DFT results

When Ti2Pt (110) in No. 139 is calculated with r2SCAN, the surface energy σ is 2.1 J/m2.
We ran r2SCAN on AgAlSeS in No. 24 and found that its bulk modulus is 63 GPa.
We ran Boltzmann equation in r²SCAN on SrNb8O14 in No. 55 and found that its off-diagonal share of κ_lat at 300 K with the r2SCAN meta-GGA is 15 %, its κL,max/κL,min at 300 K (r2SCAN, BTE) is 1.76, its lowest directional κL at 300 K (r2SCAN, phonon BTE) is 2.87 W/mK, its mean relative phonon linewidth at 300 K (r2SCAN) is 1.6 % and its mean κ_lat at T = 300 K obtained by solving the phonon Boltzmann equation with r2SCAN force constants is 3.61 W/mK.
When CoMnV4O12 in C2/m is calculated with r²SCAN+U, the formation energy is -2.2 eV atom⁻¹.
When RbGdSe2 in No. 166 is calculated with r2SCAN, the bulk modulus is 38 GPa.
We ran r2SCAN on TaGeH in No. 187 and found that its mass density is 11.55 g/cm^3, its energy above the lowest-energy combination of other phases is -22 meV/atom, its energy of cohesion is 4.97 eV atom⁻¹ and its DOS at the Fermi level is 0.16 per eV per atom.
When LiTi4O8 in F-43m is calculated with r2SCAN, the G is 76 GPa and the modulus of elasticity in tension is 192 GPa.
We ran r2SCAN on the (100) surface of BaNdGaO4 in I4mm and found that its surface energy σ is 1.1 J/m2.
We ran r2SCAN on Rb2LiAlF6 in No. 225 and found that its r2SCAN high-frequency relative permittivity is 2.11.
We ran perturbation theory (r²SCAN) on chalcopyrite ZnSiSb2 and found that its electronic contribution to the dielectric constant as entered in AMSET is 14.2.
When Zn2GeO4 in R-3 is calculated with r2SCAN, the mass density is 4.78 g/cm^3, the energy above the lowest-energy combination of other phases is 8 meV/atom and the energy of cohesion is 4.34 eV atom⁻¹. Experiment gives it a density of 4.823 g/cm³ (R-3).
We ran r2SCAN on Ga2Se5 in No. 15 and found that its splitting between the top two valence bands at the VBM is 0.00 eV, its smallest separation ΔE_min to the next band for near-edge hole states is 0.00 eV and its energy separation between the VBM and the opposite-spin valence band edge is 0.00 eV.
We ran Boltzmann equation in r²SCAN on CdAlSbTe in R3m and found that its proportion of κL due to wave-like phonon tunnelling at 300 K (Boltzmann equation, r2SCAN) is 1.00 %, its κL,max/κL,min at 300 K (r2SCAN, BTE) is 1.39, its lowest directional κL at 300 K (r2SCAN, phonon BTE) is 7.01 W/mK, its mean phonon Γ/ω at 300 K (r2SCAN BTE) is 0.90 % and its directionally averaged lattice contribution to the thermal conductivity at 300 K (DFT, r2SCAN) is 8.8 W/mK.
When Sc2Mn3Fe in No. 63 is calculated with r²SCAN+DMFT at 600 K with a fixed double counting, the daylight transmittance of a 10 nm film of the metal from dynamical mean-field theory is 21 %, the PM-phase bandgap Eg in the DMFT calculation of optical spectra is 0.0 eV, the ratio of DMFT to DFT optical spectral weight up to 0.5 eV is 89 %, the optical absorption coefficient α at λ = 5000 nm (DMFT) is 26.2 per μm, the DMFT-calculated reflectivity R at λ = 5000 nm is 83 % and the α_sol (flat surface, DMFT) is 35.8 %.
We ran r²SCAN+U on Zn2CoTeO6 in No. 15 (remark: without LO-TO splitting) and found that its top zone-centre optical mode is 726 1/cm.
We ran r2SCAN on Y2SiSe in No. 141 (remark: without scattering by electrons; metallic, and in good metals electrons carry most of the heat; the lattice part leaves out scattering by electrons, so may be too high) and found that its lattice thermal conductivity κa at 300 K from r2SCAN BTE calculations is 22.58 W/mK, its phonon thermal conductivity along b at 300 K from r²SCAN Boltzmann transport calculations is 22.58 W/mK, its lattice thermal conductivity along [001] at 300 K obtained by solving the BTE with r2SCAN force constants is 19.52 W/mK, its isotope-pure κph at T = 300 K, averaged over directions (BTE, r2SCAN) is 22.46 W/mK and its LTC in the direction of easiest heat flow at 300 K from the phonon Boltzmann equation at the r2SCAN level is 22.58 W/mK.
We ran anisotropic Eliashberg theory in r²SCAN on WNiB2 in Amm2 and found that its Tc within anisotropic Migdal-Eliashberg theory at the r2SCAN level is 5.9 K.
We ran Boltzmann equation in PET-MAD, on a structure that the potential relaxed and DFT didn't on PbO2 in P42/mnm (temperature: 300) and found that its proportion of lattice thermal conductivity due to interband phonon tunnelling at 300 K (Boltzmann transport, machine-learned interatomic potential) is 1.75 %, its 4ph share of the total scattering rate of heat-carrying phonons at 300 K (phonon BTE with an ML potential) is 10.0 %, its κ-weighted median phonon MFP (MLIP, BTE, 300 K) is 30.9 nm, its phonon thermal conductivity along a at 300 K from the BTE with MLIP force constants is 12.00 W/mK, its BTE-calculated LTC along the b axis at 300 K using a machine-learning force field (MLFF) is 12.00 W/mK and its c-axis κ_lat at 300 K from Boltzmann transport with a machine-learned force field is 15.64 W/mK.
We ran HSE06 on In2Ti2O7 in C2/m and found that its calculated Eg is 4.9 eV.
When the (211) surface of PaSc3Os4 in Im-3m is calculated with r2SCAN, the surface energy σ is 2.2 J/m2.
When Y2GeSe in No. 166 is calculated with isotropic Eliashberg theory in r²SCAN, the isotropic Migdal–Eliashberg critical temperature is 0.0 K.
When ScCu2P2 (10-12) in No. 164 is calculated with r2SCAN, the work function φ is 4.9 eV.
When GaAlS3 in No. 9 is calculated with full matrix elements in PBEsol, on HSE06's bands, the electron mobility μe (full matrix elements) is 100 cm² V⁻¹ s⁻¹.
We ran isotropic Eliashberg theory in r²SCAN on Er2NiS in Cmcm and found that its isotropic Eliashberg Tc (r2SCAN, SOC-corrected where applicable) is 1.5 K.